When the gas-phase dissociative ionization e⁻ + SeH(SiMe3) → Se(SiMe3)⁺ + H + 2 e⁻ is calculated with B2GP-PLYP-D3(BJ)//ωB97X-D3(BJ) (remark: not checked against measurements), the 0 K thermochemical threshold energy is 11.58 eV.

When wurtzite Al0.67Sc0.33N with Be on 8.33% of the cation sites and O on 8.33% of the anion sites (no applied stress, one quasirandom Al28Sc16Be4N44O4 supercell, single-domain homogeneous reversal by way of the h-BN-type structure) is calculated with r2SCAN+rVV10, the average relative displacement of anions and cations on polarization reversal is 1.008 Å and the anion effective charge Z_eff averaged over its displacement is -2.91 e.